Calculations on trigonal Mg2In2Te5 (P-3m1) with r2SCAN yield a net spin moment of 0.00 μ_B/atom. With r²SCAN+rVV10, we obtain for hexagonal Cs6MgTe4 (P6_3mc) a net spin moment of 0.00 μ_B/atom. Calculations on tetragonal Gd4PbSb2 (I-42d) with r²SCAN+rVV10 yield a net spin moment of 4.29 μ_B/atom. With r²SCAN+U, we obtain for rhombohedral FePdF6 (R-3) (remark: the magnetic order is undecided) a net spin moment of 0.50 μ_B/atom. With r2SCAN, we obtain for orthorhombic ZrCoCu (Imma) a net spin moment of 0.00 μ_B/atom. With r2SCAN, we obtain for Tc4Fe3Ga2 (P-1) a net spin moment of 0.00 μ_B/atom. Calculations on triclinic ZnTaO3 (P-1) with HSE06 yield a net spin moment of 0.00 μ_B/atom. With r2SCAN, we obtain for MgS2 (Pa-3) a net spin moment of 0.00 μ_B/atom.